formula & space group & theory & result \\
\hline
La3Cu2Zn2Si4 & Immm & r2SCAN meta-GGA & electric field gradient V$_{zz}$ at Cu -1.33 ×10²¹ V/m²; asymmetry parameter of the electric field gradient at Cu 0.49; Cu quadrupolar coupling magnitude 7.07 MHz; maximum copper nuclear quadrupole resonance (NQR) frequency 3.68 MHz; electric field gradient V$_{zz}$ at Zn 4.07 ×10²¹ V/m²; asymmetry parameter of the electric field gradient at Zn 0.44 \\
Sr2Pd4InAs3 & P-4m2 & r2SCAN meta-GGA & electric field gradient V$_{zz}$ at Sr -1.92 ×10²¹ V/m²; asymmetry parameter of the electric field gradient at Sr 0.83; Sr quadrupolar coupling magnitude 14.2 MHz; maximum strontium nuclear quadrupole resonance (NQR) frequency 2.23 MHz; electric field gradient V$_{zz}$ at In -10.6 ×10²¹ V/m²; asymmetry parameter of the electric field gradient at In 0.00 \\
C$_4$N$_4$Te & P2$_1$2$_1$2$_1$ & r2SCAN+rVV10 & electric field gradient V$_{zz}$ at Te 75.4 ×10²¹ V/m²; asymmetry parameter of the electric field gradient at Te 0.97 \\
triplite-type Co$_2$(PO$_4$)F & - & r2SCAN+U & electric field gradient V$_{zz}$ at P 0.73 ×10²¹ V/m²; asymmetry parameter of the electric field gradient at P 0.59; electric field gradient V$_{zz}$ at F 5.13 ×10²¹ V/m²; asymmetry parameter of the electric field gradient at F 0.48 \\
V$_2$Ru$_3$In & P4/mmm & r2SCAN meta-GGA & electric field gradient V$_{zz}$ at V 1.28 ×10²¹ V/m²; asymmetry parameter of the electric field gradient at V 0.00; V quadrupolar coupling magnitude 1.61 MHz; maximum vanadium nuclear quadrupole resonance (NQR) frequency 0.344 MHz; electric field gradient V$_{zz}$ at In -6.22 ×10²¹ V/m²; asymmetry parameter of the electric field gradient at In 0.00 \\
CsNpTeSe & R3m & r2SCAN+rVV10 & electric field gradient V$_{zz}$ at Se 0.42 ×10²¹ V/m²; asymmetry parameter of the electric field gradient at Se 0.39 \\
Y$_2$Cu$_2$Se & R-3m & r2SCAN meta-GGA & electric field gradient V$_{zz}$ at Se -0.94 ×10²¹ V/m²; asymmetry parameter of the electric field gradient at Se 0.00 \\
RbCdBrCl$_2$ & P4/mmm & r2SCAN+rVV10 & electric field gradient V$_{zz}$ at Rb 0.59 ×10²¹ V/m²; asymmetry parameter of the electric field gradient at Rb 0.00; Rb quadrupolar coupling magnitude 1.91 MHz; maximum rubidium nuclear quadrupole resonance (NQR) frequency 0.954 MHz; electric field gradient V$_{zz}$ at Cd 1.79 ×10²¹ V/m²; asymmetry parameter of the electric field gradient at Cd 0.00 \\
Ho$_2$Ge$_2$O$_7$ pyrogermanate & - & r2SCAN meta-GGA & electric field gradient V$_{zz}$ at Ge -8.31 ×10²¹ V/m²; asymmetry parameter of the electric field gradient at Ge 0.50; Ge quadrupolar coupling magnitude 39.4 MHz; maximum germanium nuclear quadrupole resonance (NQR) frequency 6.43 MHz \\
Ba$_6$Au$_3$O & Cmc2$_1$ & r2SCAN meta-GGA & electric field gradient V$_{zz}$ at O 0.30 ×10²¹ V/m²; asymmetry parameter of the electric field gradient at O 0.56; O quadrupolar coupling magnitude 0.189 MHz; maximum oxygen nuclear quadrupole resonance (NQR) frequency 0.054 MHz \\
Ca$_2$AgIn$_5$ & Cmcm & r2SCAN meta-GGA & electric field gradient V$_{zz}$ at Ag 8.67 ×10²¹ V/m²; asymmetry parameter of the electric field gradient at Ag 0.06 \\
Ti$_5$Ir$_4$Ga & P4/mmm & r2SCAN meta-GGA & electric field gradient V$_{zz}$ at Ga -1.53 ×10²¹ V/m²; asymmetry parameter of the electric field gradient at Ga 0.00; Ga quadrupolar coupling magnitude 6.32 MHz; maximum gallium nuclear quadrupole resonance (NQR) frequency 3.16 MHz \\